Calculated properties

Formula, Symmetry, Functional, Remark, ΔEf [eV atom⁻¹], lab value
SnSi5C6, P3m1, r²SCAN+SOC, -, -0.07, -
Eu4YGa15, R-3m, PBE+U, -, -0.37, -
HgGa5, P-6m2, DFT-r2SCAN, -, 0.17, -
KScRu2O6, P4/mmm, MACE-MPA-0 (machine-learned potential), -, -1.57, -
ZrN, P-6m2, DFT-PBEsol, -, -1.56, "ZrN (cubic, Fm-3m): formation enthalpy -366 kJ/mol"
SnCSi, C2/m, DFT-PBEsol, -, 0.47, -
CuGaBiI, P6_3mc, DFT-PBE, -, 0.17, -
Sn2ZnS2Se, Imm2, PET-OMat-S (machine-learned potential), -, -0.36, -
MnFeNi2, Imm2, PET-OMat-S (machine-learned potential), -, -0.01, -
HgSiNSb, P3m1, MACE-MPA-0 (machine-learned potential), -, 0.34, -
Sc4AlN5, R-3m, DFT (LDA), -, -2.15, -
LiInO2, P4/nmm, PBE+D3(BJ), -, -1.72, -
Fe4CoNi, Amm2, MACE-MPA-0 (machine-learned potential), -, 0.00, -
HgMnSSe, R3m, AM05, doubtful: it relaxed to a cell whose proportions differ from the given one's by over 8%, -0.40, -
Co2PtNi5, Cmmm, DFT-PBEsol, -, -0.01, -
Pd2Co2SeSTe2, P3m1, DFT-PBEsol, doubtful: it includes the strain energy of another functional's geometry, -0.20, -
TaMo, Cmmm, SevenNet-l3i5 (machine-learned potential), -, -0.14, -
Ti3NbNi2Al6, P2/m, PET-OMat-S (machine-learned potential), -, -0.45, -
Hf2NbN3, Cmcm, r²SCAN+rVV10, doubtful: it includes the strain energy of another functional's geometry, -1.77, -
BaSr2Zr3O9, Cmmm, WC, -, -3.56, -
ZrGe2SiSe8, C2/m, DFT (LDA), -, -0.31, -
Na2Au4CdS4, Ibam, PET-MAD-S 1.6 (machine-learned potential), -, -0.62, -
MoReSe4, P-6m2, DFT-r2SCAN, doubtful: it includes the strain energy of another functional's geometry, -0.40, -
Ti4TaCN4, Imm2, SevenNet-0 (machine-learned potential), -, -1.51, -